Computed values

interstitial H at the type-B NiSi2(111)/Si(111) interface, 1.95×10¹⁴ cm⁻²
functional: HSE06
remark: another sort of site lies lower; an idealized interface; the same calculation in r2SCAN failed its lab check
barrier height for electrons (Φ_B,n): 0.68 eV
p-type Schottky barrier height: 0.47 eV

interface between ZrAg and c-BN(110)
functional: r²SCAN with HSE06 band edges
remark: this method failed its lab check
electron Schottky barrier: 3.13 eV
hole Schottky barrier: 2.65 eV

1L-GeS/Pd(111)
functional: r²SCAN+rVV10 with HSE06 band edges
remark: this method failed a lab check: a barrier's change between two contacts, against spectra
electron Schottky barrier: 1.035 eV
hole Schottky barrier: 1.365 eV

interface between ScRh3 and GaP(001)
functional: r²SCAN with HSE06 band edges
remark: this method failed its lab check
electron Schottky barrier: 0.98 eV
hole Schottky barrier: 1.25 eV